Calculations on YPt2In [P6_3/mmc, #194] with anisotropic Eliashberg theory in PBEsol yield an anisotropic Eliashberg Tc of 0.3 K. With anisotropic Eliashberg theory in PBEsol, we obtain for NiZnGa [P42/mmc] an anisotropic Eliashberg Tc of 0.0 K.